When NaMgAsO$_4$ (#82) (under 20 GPa) is calculated with r2SCAN, the volume is 11.2 Å³ per atom. When Cu2ZnGeTe4 (I-42m) (+1.5% uniaxial strain along [100]) is calculated with HISS, the calculated smallest direct gap is 0.887 eV, the energy relative to the unstrained cell is 0.921 meV/atom and the uniaxial stress, positive in tension is 0.748 GPa. We ran PBEsol on BaMg$_3$Te$_4$ (#221) and found that its shear modulus (Hill average) is 21.67 GPa, its Young's modulus (Hill average) is 55.32 GPa, its highest zone-centre vibration of the computed cell is 188.9 cm⁻¹, its Poisson's ratio (Hill average) is 0.276, its longitudinal speed of sound in a polycrystal is 3.822 km/s and its transverse speed of sound in a polycrystal is 2.124 km/s. When Zr$_4$Sc$_2$C$_3$ (#12) is calculated with PBEsol, the formation energy is -0.63 eV per atom. We ran PBEsol on Pb$_3$SnO$_6$ (#148) (+2% strain along [11-20], no Poisson relaxation) (remark: doubtful) and found that its mean electronic relative permittivity is 7.881 and its long-wavelength refractive index (mean over directions) is 2.807. We ran r2SCAN on Lu$_2$ScF$_9$ (#148) and found that its formation energy is -4.27 eV per atom. When zinc-blende AlP (F-43m) (+1.5% biaxial strain in the (111) plane) is calculated with optPBE-vdW, the energy relative to the unstrained cell is 5.243 meV/atom and the mean in-plane stress, positive in tension is 2.652 GPa. When WPt$_3$ (#123) is calculated with PBEsol, the formation energy is -0.25 eV per atom. We ran HSE06 on La$_3$LuO$_6$ (#156) (under 10 GPa) and found that its calculated smallest direct gap is 5.455 eV. We ran HISS on Mg$_2$Hg$_2$SSe$_3$ (#156) and found that its lowest optical phonon at the zone centre (negative if imaginary) is 23.44 cm⁻¹. We ran SevenNet-l3i5 (machine-learned potential) on TiTaRe$_2$ (#47) and found that its bulk modulus is 250 GPa. When CsLiCd$_3$O$_4$ (#8) is calculated with HSE06 (remark: without LO-TO splitting), the highest zone-center phonon is 518 cm⁻¹. When SrAu$_6$F$_8$ (#148) is calculated with r2SCAN, the volume is 15.9 Å³ per atom. We ran PBEsol on HgSiF$_6$ (#148) (cell parameters taken from HgGeF$_6$) and found that its lowest optical phonon at the zone centre (negative if imaginary) is 84.94 cm⁻¹, its mean electronic relative permittivity is 2.444, its long-wavelength refractive index (mean over directions) is 1.563 and its birefringence (extraordinary less ordinary index) is 0.031. When NbMo (#227) is calculated with PBEsol+SOC, the density of states within about 0.2 eV of the Fermi level is 0.630 states/eV per atom and the mean Fermi velocity is 7.815 10⁵ m/s. We ran TM on CuPt$_4$ (#87) and found that its calculated band gap is 0.00 eV. We ran PBEsol on CdZn$_5$S$_4$Te$_2$ (#8) (remark: without LO-TO splitting) and found that its highest zone-center phonon is 312 cm⁻¹. When ZrNiCuAl (F-43m) (+0.75% biaxial strain in the (001) plane) is calculated with HSE06, the lowest optical phonon at the zone centre (negative if imaginary) is 116.9 cm⁻¹. When NiCu7 (Fm-3m) is calculated with HSE06, the volume is 11.7 Å³ per atom. When AgZnPO$_4$ (#82) is calculated with r2SCAN, the formation energy is -1.79 eV per atom. We ran HSE06 on B2 VRu (Pm-3m) (+1.5% uniaxial strain along [111]) and found that its density of states within about 0.2 eV of the Fermi level is 1.191 states/eV per atom, its mean Fermi velocity is 3.998 10⁵ m/s, its energy relative to the unstrained cell is 0.768 meV/atom and its uniaxial stress, positive in tension is 2.422 GPa. We ran WC on AlN (Fm-3m) (+1% biaxial strain in the (001) plane, other dimensions held) and found that its energy relative to the unstrained cell is 2.705 meV/atom and its mean in-plane stress, positive in tension is 5.845 GPa. We ran PET-MAD-S 1.6 (machine-learned potential) on Zr$_6$PtSi$_2$ (#189) and found that its shear modulus (Hill average) is 47.37 GPa, its Young's modulus (Hill average) is 124.8 GPa, its elastic constant C11 is 178.5 GPa, its elastic constant C12 is 61.71 GPa, its elastic constant C13 is 101.8 GPa and its elastic constant C33 is 136.7 GPa. When Y$_2$In$_2$AlN$_5$ (#166) is calculated with r2SCAN+rVV10, the formation energy is -1.00 eV per atom. When LiICl (#1) is calculated with HISS, the calculated smallest direct gap is 3.148 eV. We ran r2SCAN on La2B (R-3m) and found that its volume is 30.8 Å³ per atom. When ZrTiSi (#139) ((001) biaxial strain, ε = +1.2%) is calculated with PET-OMat-S (machine-learned potential), the energy relative to the unstrained cell is 3.761 meV/atom and the mean in-plane stress, positive in tension is 2.743 GPa. When Co$_2$FeSn$_3$ (#65) is calculated with PBEsol (remark: not the ground state), the bulk modulus is 139 GPa. We ran HSE12s on CaNiAuSi$_2$ (#119) and found that its lowest optical phonon at the zone centre (negative if imaginary) is 87.89 cm⁻¹. When InBi (#136) (cell parameters taken from InSb) is calculated with M06-2X (remark: doubtful: the run may have ended in a false, metastable or unconverged electronic or spin state), the calculated band gap is 0.99 eV. We ran HSE06 on NbWSnP (#44) and found that its density of states within about 0.2 eV of the Fermi level is 0.211 states/eV per atom and its mean Fermi velocity is 5.656 10⁵ m/s. When Ti$_2$MoAl$_5$ (#139) is calculated with PET-OMAD-S (machine-learned potential), the volume is 15.2 Å³ per atom.